DFT results

Task: estimate the GGA-PBEsol result for orthorhombic AgCo2Sc5 (No. 69).
Answer: density of states within about 0.4 eV of the Fermi level 1.011 states/eV per atom